PbRuO₃ (Pm-3m, #221) by PBE → electronic DOS g(EF) 0.455 states/eV per atom, spin polarization P close to the Fermi level -12.87 %, GH 60.91 GPa, polycrystalline Young's modulus (Hill) 162.4 GPa, C11 246.8 GPa, C12 119.9 GPa
Ca₂HfSnO₆ (C2/m, #12) by SevenNet-0+D3(BJ) (machine-learned potential) → bulk elastic modulus 156 GPa
sodium nitrite (Imm2, #44), ε_[010] = -0.8%, uniaxial by PBEsol (remark: without LO-TO splitting) → highest Γ-point phonon frequency 1337 cm^-1; vs measured: unstrained NaNO2 (ferroelectric, Imm2): highest zone-centre phonon 1320 cm⁻¹ (298 K, nu1 internal mode, A1; only TO frequencies listed)
tetragonal PTO, (001) in-plane biaxial strain of +0.8% by PBE (remark: doubtful: it relaxed to a cell whose proportions differ from the given one's by over 8%) → E_strain 0.898 meV per atom, mean in-plane stress (negative in compression) 1.292 GPa